Computed values

With DFT (r2SCAN), we obtain for Fe3Co4PdB8 (P1) (remark: doubtful: it includes the strain energy of another functional's geometry) a formation energy per atom of -0.2 eV per atom.

With MS-B86bl, we obtain for RhSn (P63/mmc) (remark: doubtful: it includes the strain energy of another functional's geometry) a formation energy per atom of -0.5 eV per atom.

Calculations on MgMnPd6 (I4mm) with DFT (PBEsol) yield a formation energy per atom of -0.3 eV per atom.

Calculations on Zr2Sn3Se10 (C2/m) with PET-OMat-S+D3(BJ) (machine-learned potential) yield a formation energy per atom of -0.7 eV per atom.

Calculations on PtAg2 (P2/m) with MS-B86bl (remark: doubtful: it includes the strain energy of another functional's geometry) yield a formation energy per atom of 0.0 eV per atom.

Calculations on Sb2Si3S9 (P63/m) with DFT (PBEsol) yield a formation energy per atom of -0.4 eV per atom.

Calculations on W3Pt (Pm-3n) with DFT (r2SCAN) (remark: doubtful: it includes the strain energy of another functional's geometry) yield a formation energy per atom of 0.0 eV per atom.

Calculations on W2AlInO8 (Pmmm) with DFT (LDA) (remark: doubtful: it includes the strain energy of another functional's geometry) yield a formation energy per atom of -2.3 eV per atom.

Calculations on a sheet of ZrTi2Sn2Se10 (C2/m) (1 layer) with rev-vdW-DF2 yield a formation energy per atom of -0.8 eV per atom.

Calculations on ThFe2Ge2 (I4/mmm) with hybrid DFT (HSE06) (remark: doubtful: it includes the strain energy of another functional's geometry) yield a formation energy per atom of 0.0 eV per atom.

Calculations on ZnAlPS (R3m) with PET-MAD-S 1.6+D3(BJ) (machine-learned potential) yield a formation energy per atom of -0.9 eV per atom.

With DFT (r2SCAN), we obtain for Pt5Cu2Ga (Pbam) a formation energy per atom of -0.3 eV per atom.

With r2SCAN+D3(BJ), we obtain for In5Ga3Se5S3 (Cm) a formation energy per atom of -0.7 eV per atom.

With DFT (PBEsol), we obtain for VHf3NbC5 (Imm2) a formation energy per atom of -0.8 eV per atom.

Calculations on MgNbZn2 (P4/mmm) with DFT (PBEsol) yield a formation energy per atom of -0.1 eV per atom.

Calculations on Ta4Nb3C7 (R-3m) with DFT (r2SCAN) yield a formation energy per atom of -0.7 eV per atom.

With BEEF-vdW, we obtain for NaCa3Ta4N8 (R-3m) (remark: doubtful: it includes the strain energy of another functional's geometry) a formation energy per atom of -1.1 eV per atom.

Calculations on Ba5SrSO5 (Cm) with SevenNet-0 (machine-learned potential) yield a formation energy per atom of -2.5 eV per atom.

With DFT (r2SCAN), we obtain for Ba2Sr2Ca3 (P-1) a formation energy per atom of 0.0 eV per atom.

With DFT (r2SCAN), we obtain for Cd2Sn2PSb3 (C2) a formation energy per atom of -0.1 eV per atom.

With DFT (r2SCAN), we obtain for Y6P2SbAs3 (Cm) a formation energy per atom of -1.8 eV per atom.

Calculations on Mg2Pt5AsP (P4mm) with DFT (LDA) (remark: doubtful: it includes the strain energy of another functional's geometry) yield a formation energy per atom of -0.6 eV per atom.

Calculations on Mg2STe (I-42d) with PET-OMat-S (machine-learned potential) yield a formation energy per atom of -1.1 eV per atom.

With DFT (LDA), we obtain for HfTiB4 (I-4m2) (remark: doubtful: it includes the strain energy of another functional's geometry) a formation energy per atom of -1.0 eV per atom.